Computed values

- hafnium titanium tin sulfide HfTiSnS₆ (space group R3, #146): rVV10 softest optical mode frequency at q = 0 (negative if unstable) 47.33 cm^-1
- gold bismuth selenide Au₃BiSe₄ (space group C2/m, #12), in the unit cell of Ag₃BiSe₄: PBEsol softest optical mode frequency at q = 0 (negative if unstable) -83.38 cm^-1
- laitakarite (Bi₄Se₂S), at 1.5 gigapascals: rVV10 (remark: without LO-TO splitting) highest Γ-point phonon frequency 204 cm^-1
- Li4CuPBrCl (space group Imm2): PET-OMat-S (machine-learned potential) softest optical mode frequency at q = 0 (negative if unstable) -83.99 cm^-1
- BeHg₅Se₄Te₂ (space group P3m1, #156): PET-OMAD-S (machine-learned potential) V/N 28.7 Å^3/atom
- KAcPH (space group P4/nmm, #129): r2SCAN ΔHf -0.82 eV/atom
- yttrium lutetium iron oxide Y₂LuFeO (space group P4/mmm, #123), at 15 gigapascals: PBEsol+SOC magnetization M 0.35 μB/atom
- AgInSb (space group Ima2): PBEsol resistivity ρ at 300 K 33.5 μΩ-cm
- lanthanum tin selenide La₄SnSe₃ (space group I4/mmm, #139), -0.8% axial strain in the [100] direction: MACE-MPA-0 (machine-learned potential) softest optical mode frequency at q = 0 (negative if unstable) 61.76 cm^-1
- HfPtCu2 (space group P4/mmm): OFR2 (remark: doubtful) average electron speed at the Fermi level 3.095 10⁵ m/s
- strontium iridium aluminum silicide SrIrAl₄Si₂ (space group P4/mmm, #123): PET-OMAD-S (machine-learned potential) Hill shear modulus 52.69 GPa, isotropic Young's modulus in the Voigt–Reuss–Hill (VRH) scheme 131.8 GPa, C11 148.7 GPa, C12 51.81 GPa, C13 60.13 GPa, C33 150.3 GPa
- Mg2HgZnTe2Se2 (space group Pmm2): PET-OMat-S (machine-learned potential) V/N 30.2 Å^3/atom